compound  symmetry  system  functional  remark  result
Al2Cu2Pd2Au3  No. 156  -  DFT (PBEsol)  -  lattice parameter a 4.328 angstrom; lattice constant c 8.226 angstrom; crystal density 12.25 g/cm³; average nearest-neighbour interatomic distance 2.577 angstrom; d_min(Au–first shell) 2.564 angstrom; maximum first-shell bond length around gold 3.108 angstrom
Ag2BaSe2  No. 139  -1% (001) biaxial strain  SevenNet-0 (machine-learned potential)  -  frequency of the lowest Γ-point optical mode (negative values denote imaginary frequencies) 42.39 cm-1
HfSnS4  P-3m1  -0.8% biaxial strain in the (0001) plane  PBE+D3(BJ)  -  volume 21.8 Å^3/atom
ordered Cu2Sb0.25As0.75  No. 38  -  DFT (PBE)  -  density of states within about 0.4 eV of the Fermi energy 0.331 states/eV per atom
WSnO5  No. 9  -  DFT (PBEsol)  doubtful  electron effective mass m* 1.31 m₀
ReWS2Te2  No. 187  -  r2SCAN+D3(BJ)  -  crystal density 8.828 g/cm³; average nearest-neighbour interatomic distance 2.556 angstrom; lattice parameter a 3.396 angstrom; lattice constant c 12.98 angstrom; ⟨d_NN⟩ (W site, 6-fold coordination) 2.700 angstrom
Cu2SnO4  Fd-3m  -  DFT (PBEsol)  -  magnetic moment per atom 0.29 μ_B/atom
Cd3Au2Ni3  No. 47  +2.25% shear deformation between [100] and [001]  r2SCAN meta-GGA  -  density of states within about 0.2 eV of the Fermi energy 0.391 states/eV per atom
Co6Ru  No. 63  -  DFT (PBEsol)  -  magnetic moment per atom 1.27 μ_B/atom
VTa3O10  No. 6  +3% (001) biaxial strain  PET-MAD-S 1.6 (machine-learned potential)  -  strain energy per atom 16.65 meV/atom; average in-plane stress (σ_xx + σ_yy)/2 (tensile > 0) 6.198 GPa
ordered AlP0.6As0.4  No. 160  -  DFT (PBE)  -  lattice parameter a 3.956 angstrom; lattice constant c 48.46 angstrom; crystal density 2.864 g/cm³; average nearest-neighbour interatomic distance 2.402 angstrom
MgZnO2  P3m1  -  DFT-LDA  -  mean clamped-ion dielectric constant 3.796; mean long-wavelength refractive index 1.948